Computed values

When GeAs2Te4 (R-3m) is measured, the density is 6.26 g/cm³ (trigonal, X-ray density). optB86b-vdW gives rhombohedral GeAs2Te4 (R-3m, #166) a mass density of 6.24 g/cc. DD-RSH-CAM predicts that tetragonal KNa2BP2 (I4/mmm, #139) has a theoretical band-gap energy of 3.20 eV.